At the r²SCAN+U level, monoclinic Ac2MnNaO6 [P2_1/c] shows a number of 3d electrons per manganese atom in filled states of 4.8, a DOS-weighted average of E − EF over occupied Mn 3d states of -3.47 eV, a number of 6d electrons per actinium atom in filled states of 1.1, a DOS-weighted average of E − EF over occupied Ac 6d states of -2.24 eV, a number of 5f electrons per actinium atom in filled states of 0.4 and a DOS-weighted average of E − EF over occupied Ac 5f states of -1.81 eV.

According to DFT-r2SCAN, rhombohedral Al2Ba2CaPt7 [R-3m] has a number of 5p electrons per barium atom in filled states of 6.0, a DOS-weighted average of E − EF over occupied Ba 5p states of -13.41 eV, a number of 5d electrons per platinum atom in filled states of 9.2, a DOS-weighted average of E − EF over occupied Pt 5d states of -3.24 eV, a number of 3p electrons per aluminum atom in filled states of 2.3 and a DOS-weighted average of E − EF over occupied Al 3p states of -4.28 eV.

According to DFT-r2SCAN, hexagonal close-packed Eu has a number of 5d electrons per europium atom in filled states of 1.4, a DOS-weighted average of E − EF over occupied Eu 5d states of -0.83 eV, a number of 4f electrons per europium atom in filled states of 6.9 and a DOS-weighted average of E − EF over occupied Eu 4f states of -0.46 eV.

According to DFT-r2SCAN, hexagonal BiNTi2 [P6_3/mmc] has a number of 3d electrons per titanium atom in filled states of 2.8, a DOS-weighted average of E − EF over occupied Ti 3d states of -2.37 eV, a number of 6s electrons per bismuth atom in filled states of 1.7, a DOS-weighted average of E − EF over occupied Bi 6s states of -11.81 eV, a number of 6p electrons per bismuth atom in filled states of 3.4 and a DOS-weighted average of E − EF over occupied Bi 6p states of -3.65 eV.

According to r²SCAN+rVV10, trigonal Br6CdPaTl [P-31c] has a number of 6s electrons per thallium atom in filled states of 2.0, a Tl 6s-band center vs. VBM (occupied states) of -5.51 eV, a number of 6p electrons per thallium atom in filled states of 0.8, a number of 4d electrons per cadmium atom in filled states of 10, a Cd 4d-band center vs. VBM (occupied states) of -9.29 eV and a number of 6d electrons per protactinium atom in filled states of 2.2.

At the DFT-r2SCAN level, tetragonal AuCu2Sc [I4/mmm] shows a number of 3d electrons per scandium atom in filled states of 2.0, a DOS-weighted average of E − EF over occupied Sc 3d states of -2.66 eV, a number of 3d electrons per copper atom in filled states of 9.7, a DOS-weighted average of E − EF over occupied Cu 3d states of -3.06 eV, a number of 5d electrons per gold atom in filled states of 9.6 and a DOS-weighted average of E − EF over occupied Au 5d states of -5.41 eV.

At the DFT-r2SCAN level, cubic NiSc2 [Fd-3m] shows a number of 3d electrons per scandium atom in filled states of 1.9, a DOS-weighted average of E − EF over occupied Sc 3d states of -1.43 eV, a number of 3d electrons per nickel atom in filled states of 8.9 and a DOS-weighted average of E − EF over occupied Ni 3d states of -2.01 eV.

According to DFT-r2SCAN, tetragonal Fe3W [P4/mmm] has a number of 5d electrons per tungsten atom in filled states of 5.1, a DOS-weighted average of E − EF over occupied W 5d states of -2.88 eV, a number of 3d electrons per iron atom in filled states of 6.7 and a DOS-weighted average of E − EF over occupied Fe 3d states of -2.47 eV.

According to DFT-r2SCAN, BiZn2VO6 [P-1] has a number of 3d electrons per vanadium atom in filled states of 2.9, a V 3d-band center vs. VBM (occupied states) of -3.62 eV, a number of 2p electrons per oxygen atom in filled states of 5.0 and an O 2p-band center vs. VBM (occupied states) of -2.65 eV.

At the DFT-r2SCAN level, monoclinic N6Rb2Re2Th [C2/m] shows a number of 5d electrons per rhenium atom in filled states of 4.5, a Re 5d-band center vs. VBM (occupied states) of -3.76 eV, a number of 2p electrons per nitrogen atom in filled states of 4.0 and a N 2p-band center vs. VBM (occupied states) of -2.28 eV.

At the DFT-r2SCAN level, rhombohedral Mg2Pd2Sn2Sr [R-3m] shows a number of 4d electrons per palladium atom in filled states of 9.5, a DOS-weighted average of E − EF over occupied Pd 4d states of -2.95 eV, a number of 5s electrons per tin atom in filled states of 1.6, a DOS-weighted average of E − EF over occupied Sn 5s states of -7.32 eV, a number of 5p electrons per tin atom in filled states of 3.6 and a DOS-weighted average of E − EF over occupied Sn 5p states of -2.22 eV.

At the DFT-r2SCAN level, tetragonal PdPt2Zn3 [P4/mmm] shows a number of 4d electrons per palladium atom in filled states of 9.6, a DOS-weighted average of E − EF over occupied Pd 4d states of -3.19 eV, a number of 5d electrons per platinum atom in filled states of 9.3, a DOS-weighted average of E − EF over occupied Pt 5d states of -3.46 eV, a number of 3d electrons per zinc atom in filled states of 10 and a DOS-weighted average of E − EF over occupied Zn 3d states of -7.44 eV.